Compound  System  Method  Remark  Enthalpy at 298 K relative to the separated reactants [kJ/mol]
the product complex of the gas-phase ligand exchange Ta(CH3)F4 + Al(CH3)3 → Ta(CH3)2F3 + Al(CH3)2F  singlet  r²SCAN-D4//ωB97X-D3(BJ)  not checked against measurements  -121.5